DFT results

compound  symmetry  case  observed  functional  remark  E_vac − E_CBM [eV]
Ga3AlBAs5  Imm2  (100) surface, 3.8 Å film  -  hybrid DFT (HSE06)  -  3.6
scandium gallium nitride (ScGa2N3)  Cmc21, orthorhombic  (010) slab, film 8.6 angstroms in thickness  -  DFT (r2SCAN)  -  3.3
Ga2S2Te  Cc, monoclinic  (010) slab, film 6.9 angstroms in thickness  -  hybrid DFT (HSE06)  -  4.1
titanium tin platinum sulfide (TiSnPtS6)  Cm, monoclinic  isolated sheet, 1-layer-thick film  -  HSEsol  -  5.0
calcium gold bismuth selenide (CaAuBiSe3)  P21/m, monoclinic  (010) slab, film 4.0 angstroms in thickness  -  hybrid DFT (HSE06)  -  3.8
MoSSe  R3m, rhombohedral  isolated sheet, number of layers: 4  -  r2SCAN+D3(BJ)  doubtful  3.8
Rb2AsOF5  I4mm  (100) surface, 11.8 Å film  -  DFT (PBEsol)  -  3.0
Ba4SbTe2Br  I4/mmm, tetragonal  (100) slab, film 3.4 angstroms in thickness  -  HISS  -  2.0
Ge6SnSe8  -  neutral Sn on the Se site (next to 2 Ge and 1 Sn) in a sheet, 30-atom simulation cell  -  hybrid DFT (HSE06)  -  4.4
beryllium zinc sulfide (BeZnS2)  Cm, monoclinic  (010) slab, film 7.2 angstroms in thickness  -  DFT (r2SCAN)  -  3.0
yttrium scandate  R-3, rhombohedral  (10-11) slab, film 4.5 angstroms in thickness  -  DFT (PBEsol)  -  1.3
Cs2CdGeTe4  I-42m, tetragonal  (100) slab, film 9.0 angstroms in thickness  -  WC  -  3.8
cesium tin zinc telluride (Cs2SnZn2Te4)  C2/m, monoclinic  (010) slab, film 4.5 angstroms in thickness  -  N12-SX  -  2.4
carbon nitride imide (HC2N3)  -  (110) slab, film 3.9 angstroms in thickness  -  r2SCAN+D3(BJ)-ATM  -  3.7
silica  P21/c, monoclinic  (001) slab, film 12.3 angstroms in thickness  SiO2 (amorphous): electron affinity 0.9 eV (300 K, approximate)  AM05  -  2.1
WMo3Se4Te4  -  neutral Mo on the Se site (site 3 of 4) in a sheet, 72-atom simulation cell  -  DFT (r2SCAN)  doubtful  4.7
zirconium dioxide  -  slab cut parallel to the (110) plane, thickness ≈ 7 Å  -  DFT (PBEsol)  -  2.7
magnesium cadmium zinc selenide (Mg2CdZnSe4)  P3m1, trigonal  (11-20) slab, film 6.3 angstroms in thickness  -  hybrid DFT (HSE06)  -  3.3
zirconium tetrafluoride  -  neutral F vacancy in a sheet, 40-atom simulation cell  -  DFT (r2SCAN)  -  3.8
Ag2InGaTe4  I-42m  (100) surface, 6.3 Å film  -  HISS  -  3.6
K2BC3N3  Fdd2, orthorhombic  (010) slab, film 6.6 angstroms in thickness  -  hybrid DFT (HSE06)  -  1.0
lithium indium selenide  R-3m, rhombohedral  (11-20) slab, film 11.7 angstroms in thickness  -  optB88-vdW  -  4.4
Lu2CCl2  R-3m, rhombohedral  isolated sheet, 1-layer-thick film  -  r2SCAN+D3(BJ)  -  4.6
strontium magnesium arsenide (SrMg2As2)  P-3m1, trigonal  (11-20) slab, film 4.4 angstroms in thickness  -  HISS  -  2.6